Calculations on the (001) surface of VAu8 (space group I4/mmm) (6.0 Å film) with r2SCAN meta-GGA (remark: not the ground state) yield a γ_surf of 1.18 J m⁻².
Calculations on chlorine substituting for phosphorus in Pd5ZnP (space group P4/mmm, tetragonal) (1 out of 4) with vdW-DF2 (remark: doubtful: it includes the strain energy of another functional's geometry) yield a substitution energy E_sub of 1.95 eV.
Calculations on InSn3(0001) (space group P63/mmc, hexagonal) (8.2 Å slab) with HSE06 hybrid DFT (remark: doubtful) yield a density of states within about 0.2 eV of the Fermi energy of 0.578 states/eV per atom.
With HSE06 hybrid DFT, we obtain for CsCaSbCl6(11-20) (space group P312, trigonal) (10.5 Å slab) a calculated lowest direct band-gap energy E_dir of 4.151 eV.
Calculations on Ag2CdBr4 (space group Fmm2, orthorhombic) with HSE06 hybrid DFT yield a mean atomic volume of 34.2 Å3/atom.
With DFT (PBEsol), we obtain for a (001)-oriented film of CoNi2 (~10 Å thick, outermost Ni replaced by Ru) a magnetization M of 1.16 Bohr magnetons per atom.
Calculations on ordered Cs0.5Rb0.5Ag3Se2 (space group Cm, monoclinic) with DFT (PBEsol) yield a formation energy of -0.42 eV per atom.
With PET-MAD-S 1.6 (machine-learned potential), we obtain for SrMg4Ag2 (space group P42/mnm, tetragonal) a softest optical mode frequency at q = 0 (negative if unstable) of 64.13 cm-1.